Simulation summary

crystal, symmetry, functional, remark, result
tetragonal CaSc2Cu3, #123, DFT (r2SCAN), -, absorption cross section per unit volume of a small sphere in water from 400 to 700 nm 30 μm²/μm³; absorption cross section per unit volume of a small sphere in water from 700 to 1350 nm 8.2 μm²/μm³
BaCoF5, P212121, r2SCAN+U shifted to the HSE06 gap, -, n∞ 1.60; high-frequency dielectric constant 2.56; optical constant n at 589 nm 1.62; static electronic birefringence 0.035; birefringence Δn at 589 nm 0.039; Abbe value 37
orthorhombic Bi2MoO6, #61, r2SCAN shifted to the HSE06 gap, -, computed absorption onset energy minus bandgap 0.54 eV; direct optical absorption onset E_onset at 10 μm⁻¹ 2.90 eV; α_direct at λ = 589 nm 2.8 per μm; ideal PCE at 0.5 μm absorber thickness (direct transitions only) 19.7 %
monoclinic Cd2FeI6, #12, r2SCAN+U+rVV10, -, mean atomic volume 35 Å³/atom
tetragonal Pd15Zn4Sb, #123, DFT (r2SCAN), -, electronic DOS at the Fermi energy 0.88 per eV per atom
Rb2ThBr4Cl2, C2/m, hybrid DFT (HSE06), -, computed band-gap energy 5.4 eV
monoclinic Y2Mo3Si4, #14, DFT (r2SCAN), -, computed band-gap energy 0.0 eV
orthorhombic CoInAs, #31, DFT (r2SCAN), -, Bader partial charge averaged over Co sites -0.22 e; Bader partial charge averaged over In sites 0.41 e; Bader partial charge averaged over As sites -0.19 e
tetragonal CoNi2Pt9, #123, DFT (r2SCAN), -, "unscreened plasma frequency 5.71 eV; square root of the mean-square Fermi velocity 3.95 ×10⁵ m/s; resistivity–mean free path product (ρλ) 7.00 ×10⁻¹⁶ Ω m²; ωp,min 5.42 eV; ħω_p (max) 5.85 eV; ρ × λ (best axis) 6.62 ×10⁻¹⁶ Ω m²"
tetragonal ZrNbMo2, #123, DFT (r2SCAN), -, (ρλ)_max (worst transport axis) 6.00 ×10⁻¹⁶ Ω m²
ZrTi2Zn3, P4/mmm, DFT (r2SCAN), -, mean atomic volume 16 Å³/atom
rhombohedral ordered SrMg1.5Zn0.5, #166, DFT (r2SCAN), -, C11 55.2 GPa; C12 18.9 GPa; C13 14.4 GPa; C33 57.1 GPa; C44 17.0 GPa; C14 5.3 GPa
orthorhombic V3Cr2Ga3, #44, DFT (r2SCAN), -, magnetic moment per atom 0.3 Bohr magnetons per atom
C15H13N3O2, Pc, r2SCAN+rVV10, -, heat of formation 0.0 eV/atom
orthorhombic SrPrCuSe3, #62, hybrid DFT (HSE06), 4f levels left out, computed band-gap energy 1.8 eV
monoclinic CmIO5, #15, DFT (r2SCAN), -, ΔE_hull 24 meV atom⁻¹; cohesive energy (E_coh) 4.22 eV/atom; density 7.39 g/cm^3; total magnetic moment 0.00 μB per formula unit; formation energy per atom including spin-orbit coupling -1.444 eV/atom